The (101) surface plane of Zr4Ag (space group I4/mmm, no. 139) (thickness t = 9.4 Å) was studied in DFT (r2SCAN), where its density of states within about 0.2 eV of the Fermi energy equals 1.143 states/eV per atom.

Within SevenNet-0 (machine-learned potential), a substitutional Re impurity at the Mn site in Y2MnNi4P3 (space group P-4m2, no. 115) (site fraction 1/4) is found to have a substitution energy E_sub of 0.54 eV.

A substitutional Mn impurity at the Fe site in NaFeO2 (sodium ferrite) (space group Pc, no. 7) (site fraction 1/8) was studied in optB88-vdW (remark: doubtful), where its calculated largest eigenvalue gap in the neighborhood of the Fermi level equals 0.723 eV.

Within rev-vdW-DF2, a film with its surfaces parallel to the (110) planes of WCu4Al3 (≈8-Å-thick layer) is found to have a density of states within about 0.2 eV of the Fermi energy of 0.247 states/eV per atom.